First-principles data

## (110)-oriented ordered Sc0.5In0.5N surface in P4/mmm, film thickness 4.6 Å
revPBE results
electron affinity: 3.37 eV

## (110)-oriented PtAl surface in P4/mmm, film thickness 9.0 Å
MACE-MPA-0 (machine-learned potential) results
surface energy: 0.83 J/m²

## ordered Mo0.75W0.25S2, 2D slab
DFT (PBE) results
ionization potential: 5.91 eV

## SbVTe4 in Pmn21, (100) surface, 3.6 Å film
DFT (PBEsol) results
calculated smallest direct gap: 0.614 eV

## Co2C in Pnnm, (001) surface, 7.1 Å film
DFT (LDA) results
mean distance to the nearest neighbour: 1.830 Å
distance between the film's outermost nuclei: 5.674 Å
shortest distance between two atoms: 1.786 Å

## (0001)-oriented hexagonal close-packed nickel surface, film thickness 15.9 Å
DFT (LDA) results
work function: 5.52 eV
observed: Ni (A1 (fcc), Fm-3m): work function 5.01 eV (photoelectric emission)

## (100)-oriented TaWMo surface in Fmm2, film thickness 7.9 Å
DFT (PBEsol) results
surface energy: 3.80 J/m²

## (100)-oriented zirconium germanate surface in C2/m, film thickness 5.6 Å
DFT (r2SCAN) results
ionization potential: 6.76 eV

## tantalum nitride, (10-10)-oriented slab, t ≈ 8 Å, outermost Ta atoms replaced with W
DFT (r2SCAN) results
work function: 4.55 eV

## Cs2SnI6 in Fm-3m, (111) surface, 7.0 Å film
PBE0@PBE results
calculated band gap: 2.19 eV

## InGa2Al3P6 in Cm, neutral In on the Ga site (In_Ga) (site 2 of 2), 36-atom simulation cell, with respect to the elemental phases
MACE-MPA-0 (machine-learned potential) results
defect formation energy: 0.55 eV

## ordered Mg0.25Cd0.25Zn0.5O in R3m, P incorporated on the O sublattice (P_O) (next to 3 Cd and 1 Zn), doped with 25% phosphorus
PBEsol+D3(BJ) results
calculated gap between filled and empty levels: 0.000 eV

## (001)-oriented Ta2NbSi6 surface in C222, film thickness 6.6 Å
PET-OMAD-S (machine-learned potential) results
surface energy: 2.31 J/m²

## W2Mo2S5Se3 in P3m1, neutral Mo vacancy (site 1 of 2), 36-atom cell, from the pure elements
PBE+D3(BJ) results
defect formation energy: 6.78 eV

## InGa2Al2As5 in R3m, (11-20) surface, 4.0 Å film
DFT (LDA) results
electron affinity: 3.94 eV

## Nb2WCN2 in Amm2
SevenNet-l3i5 (machine-learned potential) results
shear modulus (Hill average): 118.0 GPa
Young's modulus (Hill average): 313.5 GPa